Calculated properties

brenkite (Ca2CO3F2) was studied in hybrid DFT (HSE06), where its theoretical band gap equals 7.4 eV. ZnNd4S3 (I4/mmm) was studied in DFT (r2SCAN) (remark: 4f levels left out), where its theoretical band gap equals 0.0 eV. ClOF8As (Pna21) was studied in hybrid DFT (HSE06), where its theoretical band gap equals 5.8 eV. Within DFT (r2SCAN), CePd2GaSi (P4/nmm) is found to have a theoretical band gap of 0.0 eV. ScAsS4 (P-1) was studied in DD-r2SCANH with spin-orbit coupling, where its theoretical band gap equals 2.5 eV. sodium tetrafluoroberyllate (P21/c) was studied in hybrid DFT (HSE06), where its theoretical band gap equals 9.2 eV. Ga2Sr3O6 (C2/c) was studied in DFT (r2SCAN), where its theoretical band gap equals 2.9 eV. Within hybrid DFT (HSE06), SnZrO4 (Cmmm) is found to have a theoretical band gap of 4.0 eV. Within r2SCANh, Mn5O8 (C2/m) is found to have a theoretical band gap of 2.0 eV. AlGeTe (R-3m) was studied in hybrid DFT (HSE06), where its theoretical band gap equals 1.3 eV. Y3CuSnSe7 (P63) was studied in hybrid DFT (HSE06), where its theoretical band gap equals 1.9 eV. As measured, YFeO3 (Pnma) has a band gap of 2.6 eV (n-type electrode). Within DFT (r2SCAN), YFeO3 (P63/mmc) is found to have a theoretical band gap of 1.3 eV. Ag2CuAsSe4 (I-42m) was studied in DFT (r2SCAN), where its theoretical band gap equals 0.0 eV. Cd2Ge2As3P (C2) was studied in G0W0 with spin-orbit coupling, where its theoretical band gap equals 0.6 eV. PaLi3Se4 (P2/c) was studied in hybrid DFT (HSE06), where its theoretical band gap equals 2.3 eV. Within r2SCAN+rVV10, Bi14O20(SO4) (Cm) is found to have a theoretical band gap of 3.2 eV. Within hybrid DFT (HSE06), Cu3Tm2KSe5 (Cmcm) (remark: 4f levels left out) is found to have a theoretical band gap of 1.9 eV. FeCu2I4 (I-42m) was studied in hybrid DFT (HSE06), where its theoretical band gap equals 2.6 eV. BaYF5 (C2/c) was studied in DFT (r2SCAN), where its theoretical band gap equals 8.2 eV. Ge4As2Te7 (R-3m) was studied in r2SCAN+rVV10, where its theoretical band gap equals 0.1 eV. BaP8 (P-1) was studied in hybrid DFT (HSE06), where its theoretical band gap equals 1.4 eV. Bi2Sr4O (I4mm) was studied in r2SCAN+rVV10, where its theoretical band gap equals 1.2 eV. LaGaSe2 (R-3m) was studied in r2SCAN+rVV10, where its theoretical band gap equals 1.2 eV. BeZnSi2N4 (Pc) was studied in hybrid DFT (HSE06), where its theoretical band gap equals 6.0 eV.